Calculations on bis(ethylcyclopentadienyl)ruthenium adsorbed on a full inhibitor layer of acetic acid (bound by AcOH + OH* → C2H3O2* + H2O; 0.7 per nm²) on SiOCH, modeled as methylated amorphous SiO2 with 2.8 Si-CH3 and 1.4 OH per nm² (supercell area 1.45 nm², p_gas = 10 Pa) with transition-state theory on HSE06-D3(BJ)//r2SCAN+rVV10 (remark: not checked against measurements; one patch of a glass that a learned potential made; the slab may have a lower form; with estimated vibrations) yield a log10 of the equilibrium fractional coverage by the intact molecule, ignoring reactions (250 °C) of -7.5. With transition-state theory on optB88-vdW//r2SCAN+rVV10, we obtain for tetrakis(dimethylamido)hafnium adsorbed on a full inhibitor layer of pyridine (bound by pyridine → C5H4N* + ½ H2; 4.7 per nm²), less one molecule per cell, on pristine Cu(111) (supercell area 1.48 nm², p_gas = 10 Pa) (remark: not checked against measurements; with estimated vibrations) a log10 of the equilibrium fractional coverage by the intact molecule, ignoring reactions (250 °C) of -4.8. With transition-state theory on optB88-vdW//r2SCAN+rVV10, we obtain for bis(ethylcyclopentadienyl)ruthenium adsorbed on Ru(0001), with a full layer of H in fcc hollows (1.01 nm² cell, gas at 10 Pa) (remark: not checked against measurements; another reaction may be faster) a log10 of the equilibrium fractional coverage by the intact molecule, ignoring reactions (250 °C) of -3.1. Calculations on tetrakis(tert-butoxo)hafnium adsorbed on a full inhibitor layer of acetic acid (bound by AcOH → C2H3O2* + ½ H2; 7.4 per nm²), less one molecule per cell, on pristine W(110) (supercell area 1.48 nm², p_gas = 10 Pa) with transition-state theory on optB88-vdW//r2SCAN+rVV10 (remark: not checked against measurements; with estimated vibrations) yield a log10 of the equilibrium fractional coverage by the intact molecule, ignoring reactions (250 °C) of -9.3. Calculations on bis(ethylcyclopentadienyl)ruthenium adsorbed on a full inhibitor layer of acetylacetone (enol) (bound by Hacac + OH* → C5H7O2* + H2O; 3.6 per nm²), less one molecule per cell, on a-Al2O3 with an OH site density of 7.2 sites/nm² (supercell area 1.11 nm², p_gas = 10 Pa) with transition-state theory on optB88-vdW//r2SCAN+rVV10 (remark: not checked against measurements; one patch of a glass that a learned potential made; the slab has a lower form; with estimated vibrations) yield a log10 of the equilibrium fractional coverage by the intact molecule, ignoring reactions (250 °C) of -6.1. Calculations on tetrakis(tert-butoxo)hafnium adsorbed on a full inhibitor layer of acetic acid (bound by AcOH + NH2* → C2H3O2* + NH3; 4.3 per nm²) on a-Si3N4 with an areal density of 4.3 per nm² for NH2 and 4.3 per nm² for NH (supercell area 1.16 nm², p_gas = 10 Pa) with transition-state theory on HSE06-D3(BJ)//r2SCAN+rVV10 (remark: not checked against measurements; crowded by its periodic images; one patch of a glass that a learned potential made; the slab has a lower form; with estimated vibrations) yield a log10 of the equilibrium fractional coverage by the intact molecule, ignoring reactions (250 °C) of -8.7. With transition-state theory on rev-vdW-DF2//r2SCAN+rVV10, we obtain for tetrakis(dimethylamido)molybdenum adsorbed on a full inhibitor layer of butanethiol (bound by BuSH → C4H9S* + ½ H2; 5.9 per nm²), less one molecule per cell, on pristine Mo(110) (supercell area 1.54 nm², p_gas = 10 Pa) (remark: not checked against measurements; its electronic state is in doubt; with estimated vibrations) a log10 of the equilibrium fractional coverage by the intact molecule, ignoring reactions (250 °C) of -10.4. With transition-state theory on HSE06-D3(BJ)//r2SCAN+rVV10, we obtain for (dimethylamino)trimethylsilane adsorbed on Si(110) at 1 ML H coverage (one H on every top-layer Si) (supercell area 1.25 nm², p_gas = 10 Pa) (remark: not checked against measurements) a log10 of the equilibrium fractional coverage by the intact molecule, ignoring reactions (250 °C) of -8.4. With transition-state theory on optB88-vdW//r2SCAN+rVV10, we obtain for tetrakis(dimethylamido)titanium adsorbed on a full inhibitor layer of aniline (bound by aniline + OH* → C6H6N* + H2O; 2.7 per nm²) on amorphous TiO2 with 4.1 OH per nm² (1.46 nm² cell, gas at 10 Pa) (remark: not checked against measurements; it binds more strongly between the inhibitors; one patch of a glass that a learned potential made; rates may be too high at low temperature; with estimated vibrations) a log10 of the equilibrium fractional coverage by the intact molecule, ignoring reactions (250 °C) of -1.0. With transition-state theory on rev-vdW-DF2//r2SCAN+rVV10, we obtain for RuO4 adsorbed on a-HfO2 with an OH site density of 6.7 sites/nm² (supercell area 1.19 nm², p_gas = 10 Pa) (remark: not checked against measurements; a structure isn't fully relaxed; one patch of a glass that a learned potential made) a log10 of the equilibrium fractional coverage by the intact molecule, ignoring reactions (250 °C) of -6.3. Calculations on MoOCl4 adsorbed on a full inhibitor layer of butylphosphonic acid (bound by BuPO3H2 → PC4H10O3* + ½ H2; 5.6 per nm²), less one molecule per cell, on pristine (100) surface of TiN (supercell area 1.78 nm², p_gas = 10 Pa) with transition-state theory on rev-vdW-DF2//r2SCAN+rVV10 (remark: not checked against measurements; each molecule is taken to wait as the bound ion; the adsorbed precursor is ionized, so this holds only at about one per cell; with estimated vibrations) yield a log10 of the equilibrium fractional coverage by the intact molecule, ignoring reactions (400 °C) of -2.7. With transition-state theory on r2SCAN+rVV10, we obtain for MoO2Cl2 adsorbed on a full inhibitor layer of 3-hexyne (bound by hexyne + H* → C6H11*; 2.7 per nm²), less one molecule per cell, on amorphous MoO3 with 4.1 OH/nm² (model of the native oxide on Mo) (supercell area 1.46 nm², p_gas = 10 Pa) (remark: not checked against measurements; one patch of a glass that a learned potential made; with estimated vibrations) a log10 of the equilibrium fractional coverage by the intact molecule, ignoring reactions (400 °C) of -8.8. Calculations on MoCl5 adsorbed on hydroxylated monoclinic ZrO2(-111), with 4.5 bridging OH per nm² (1.33 nm² cell, gas at 10 Pa) with transition-state theory on ωB97M-V//r2SCAN+rVV10 (remark: not checked against measurements; includes a rearrangement of the surface) yield a log10 of the equilibrium fractional coverage by the intact molecule, ignoring reactions (250 °C) of 0.0. Calculations on acetylacetone (enol) adsorbed on amorphous Ta2O5 with 4.7 OH per nm² (1.27 nm² cell, gas at 10 Pa) with transition-state theory on optB88-vdW//r2SCAN+rVV10 (remark: not checked against measurements; one patch of a glass that a learned potential made; the slab has a lower form) yield a log10 of the equilibrium fractional coverage by the intact molecule, ignoring reactions (250 °C) of -1.6. With transition-state theory on optB88-vdW//r2SCAN+rVV10, we obtain for bis(ethylcyclopentadienyl)ruthenium adsorbed on a full inhibitor layer of butylphosphonic acid (bound by BuPO3H2 + OH* → PC4H10O3* + H2O; 1.4 per nm²), less one molecule per cell, on W native oxide, modeled as a-WO3 with 4.1 OH/nm² (supercell area 1.46 nm², p_gas = 10 Pa) (remark: not checked against measurements; one patch of a glass that a learned potential made; with estimated vibrations) a log10 of the equilibrium fractional coverage by the intact molecule, ignoring reactions (250 °C) of -0.1. Calculations on tricarbonyl(trimethylenemethane)ruthenium adsorbed on Cu2O(100) slab with 5.6 bridge-bonded OH per nm² (native Cu oxide model) (supercell area 1.43 nm², p_gas = 10 Pa) with transition-state theory on rev-vdW-DF2//r2SCAN+rVV10 (remark: not checked against measurements) yield a log10 of the equilibrium fractional coverage by the intact molecule, ignoring reactions (250 °C) of -8.4.